Computed values

the reaction acac* + O* → CH3C(O)CHC(CH2)O* + OH* on Ru(0001), acac: acetylacetonate
functional: harmonic transition-state theory on optB88-vdW//rev-vdW-DF2
remark: the same calculation in rev-vdW-DF2 missed its lab check on barriers
log10 of the forward rate coefficient in s⁻¹ per surface site at 200 °C, for unit coverages of the reactants: 0.1
log10 of the forward rate coefficient in s⁻¹ per surface site at 300 °C, for unit coverages of the reactants: 2.4
log10 of the forward rate coefficient in s⁻¹ per surface site at 400 °C, for unit coverages of the reactants: 4.0
300 °C reverse rate constant per site at unit coverages, log10(k/s⁻¹): 3.8

reaction Al(Cp)* → Al* + (Cp)* on Al/Rh-terminated RhAl(110)
functional: harmonic transition-state theory on r2SCAN+rVV10//rev-vdW-DF2
remark: the same calculation in rev-vdW-DF2 missed its lab check on barriers; DFT didn't follow the whole path
log10(k<sub>1</sub>/s⁻¹), forward step, T = 200 °C: 0.9
log10(k<sub>1</sub>/s⁻¹), forward step, T = 300 °C: 2.8
log10(k<sub>1</sub>/s⁻¹), forward step, T = 400 °C: 4.2
300 °C reverse rate constant per site at unit coverages, log10(k/s⁻¹): 10.0
log10 of the reactive sticking coefficient at 300 °C: 0.0

splitting of Ti(HCl)(NH)Cl* into Ti(NH)Cl* + HCl* on the mixed nitrogen/titanium-terminated TiN(100) surface
functional: harmonic transition-state theory on RPBE//rev-vdW-DF2
remark: freeing the products takes more than this barrier; a reactant or product has no intact minimum
log10(k<sub>1</sub>/s⁻¹), forward step, T = 200 °C: 11.5
log10(k<sub>1</sub>/s⁻¹), forward step, T = 300 °C: 11.7
log10(k<sub>1</sub>/s⁻¹), forward step, T = 400 °C: 11.8

the reaction CH3NH* → CH2NH* + H* on Mo(321)
functional: harmonic transition-state theory on RPBE//rev-vdW-DF2
log10(k<sub>1</sub>/s⁻¹), forward step, T = 200 °C: 7.4
log10(k<sub>1</sub>/s⁻¹), forward step, T = 300 °C: 8.3
log10(k<sub>1</sub>/s⁻¹), forward step, T = 400 °C: 9.0
300 °C reverse rate constant per site at unit coverages, log10(k/s⁻¹): 7.8

surface step TiBr<sub>4</sub>* + SiI<sub>3</sub>* → TiBr<sub>3</sub>* + SiBrI<sub>3</sub>* on the silicon-terminated (111) face of C54 TiSi<sub>2</sub>
functional: harmonic transition-state theory on r2SCAN+rVV10//rev-vdW-DF2
remark: the same calculation in rev-vdW-DF2 missed its lab check on barriers; further bonds break past the saddle
log10 of the forward rate coefficient in s⁻¹ per surface site at 200 °C, for unit coverages of the reactants: 4.0
log10 of the forward rate coefficient in s⁻¹ per surface site at 300 °C, for unit coverages of the reactants: 5.7
log10 of the forward rate coefficient in s⁻¹ per surface site at 400 °C, for unit coverages of the reactants: 6.9
300 °C reverse rate constant per site at unit coverages, log10(k/s⁻¹): 13.1

Ir(CH<sub>2</sub>CHCH<sub>2</sub>)<sub>3</sub>* → Ir(CH<sub>2</sub>CHCH<sub>2</sub>)<sub>2</sub>(CH<sub>2</sub>CHCH)* + H* on Ir(111)
functional: harmonic transition-state theory on RPBE//rev-vdW-DF2
remark: the barrier may be too low, as DFT didn't follow the whole path; no saddle, as the path falls straight to the products; the reactant is unbound in this method, so this means little
log10(k<sub>1</sub>/s⁻¹), forward step, T = 200 °C: 2.7
log10(k<sub>1</sub>/s⁻¹), forward step, T = 300 °C: 4.3
log10(k<sub>1</sub>/s⁻¹), forward step, T = 400 °C: 5.5

the reaction SiH3* → SiH2* + H* on Ni/Si-terminated NiSi(111)
functional: harmonic transition-state theory on optB88-vdW//rev-vdW-DF2
remark: the same calculation in rev-vdW-DF2 missed its lab check on barriers
log10(k<sub>1</sub>/s⁻¹), forward step, T = 200 °C: 7.0
log10(k<sub>1</sub>/s⁻¹), forward step, T = 300 °C: 7.9
log10(k<sub>1</sub>/s⁻¹), forward step, T = 400 °C: 8.6
300 °C reverse rate constant per site at unit coverages, log10(k/s⁻¹): 5.3

HCO(ads) → CO(ads) + H(ads) on hexagonal MoSi<sub>2</sub>(10-11) (Si termination)
functional: harmonic transition-state theory on optB88-vdW//rev-vdW-DF2
remark: the same calculation in rev-vdW-DF2 missed its lab check on barriers; the saddle has no imaginary mode on a rigid slab; a much lower path may exist; the saddle is mainly another motion than the bond's breaking
log10(k<sub>1</sub>/s⁻¹), forward step, T = 200 °C: 0.4
log10(k<sub>1</sub>/s⁻¹), forward step, T = 300 °C: 2.7
log10(k<sub>1</sub>/s⁻¹), forward step, T = 400 °C: 4.4
300 °C reverse rate constant per site at unit coverages, log10(k/s⁻¹): 0.6

the reaction Al(CH3CH(CH2)CH3)3I* + TiI3* → Al(CH3CH(CH2)CH3)2I* + Ti(CH3CH(CH2)CH3)I3* on Al-terminated Al3Ti(110)
functional: harmonic transition-state theory on r2SCAN+rVV10//rev-vdW-DF2
remark: the same calculation in rev-vdW-DF2 missed its lab check on barriers; may include the slab's own magnetism; only an estimate, as no saddle converged
log10 of the forward rate coefficient in s⁻¹ per surface site at 200 °C, for unit coverages of the reactants: -1.2
log10 of the forward rate coefficient in s⁻¹ per surface site at 300 °C, for unit coverages of the reactants: 1.0
log10 of the forward rate coefficient in s⁻¹ per surface site at 400 °C, for unit coverages of the reactants: 2.5
300 °C reverse rate constant per site at unit coverages, log10(k/s⁻¹): -1.5

reaction of RhF* with H* forming Rh* and HF* on Rh(111)
functional: harmonic transition-state theory on optB88-vdW//rev-vdW-DF2
remark: the same calculation in rev-vdW-DF2 missed its lab check on barriers; the saddle is only one stage's, and another may be higher; DFT didn't follow the whole path
log10 of the forward rate coefficient in s⁻¹ per surface site at 200 °C, for unit coverages of the reactants: 2.9
log10 of the forward rate coefficient in s⁻¹ per surface site at 300 °C, for unit coverages of the reactants: 4.7
log10 of the forward rate coefficient in s⁻¹ per surface site at 400 °C, for unit coverages of the reactants: 5.9
300 °C reverse rate constant per site at unit coverages, log10(k/s⁻¹): 10.6

surface reaction IrF<sub>6</sub>(ads) + SiCl<sub>3</sub>(ads) → IrF<sub>5</sub>(ads) + SiCl<sub>3</sub>F(ads) on Si-terminated IrSi(011) (lattice parameters b < a < c)
functional: harmonic transition-state theory on optB88-vdW//rev-vdW-DF2
remark: the same calculation in rev-vdW-DF2 missed its lab check on barriers; only an estimate, as no saddle converged; further bonds break past the saddle
log10 of the forward rate coefficient in s⁻¹ per surface site at 200 °C, for unit coverages of the reactants: 10.4
log10 of the forward rate coefficient in s⁻¹ per surface site at 300 °C, for unit coverages of the reactants: 10.7
log10 of the forward rate coefficient in s⁻¹ per surface site at 400 °C, for unit coverages of the reactants: 10.8
300 °C reverse rate constant per site at unit coverages, log10(k/s⁻¹): -0.4

the reaction AlFI* → AlI* + F* on Al-terminated Al3Ta(110)
functional: harmonic transition-state theory on rev-vdW-DF2
remark: this method missed its lab check on barriers
log10(k<sub>1</sub>/s⁻¹), forward step, T = 200 °C: 6.1
log10(k<sub>1</sub>/s⁻¹), forward step, T = 300 °C: 7.3
log10(k<sub>1</sub>/s⁻¹), forward step, T = 400 °C: 8.2